First-principles data

According to r2SCAN+rVV10, tetragonal Zn₂RaAs₂ (I4/mmm, tetragonal) has a m_e* of 0.25 m₀.
According to PBEsol, for the best-conducting or the mean polarisation, cubic GaNiGe (F4̄3m, cubic) (wavelength: 300, thickness: 10) (remark: above a zero of ε1 at 1.71 eV that is too damped to count) has an energy of the lowest-lying plasmon mode for the most conducting or the mean polarization of 16.39 eV.
According to r2SCAN, hexagonal AuGe (P6₃/mmc, hexagonal) has a net spin moment of 0.00 μ_B/atom.
At the phonons alone in PBEsol, at 300 K level, hexagonal InMgY (P6̄2m, hexagonal) shows an electron mean free path at 300 K of 21.6 nm.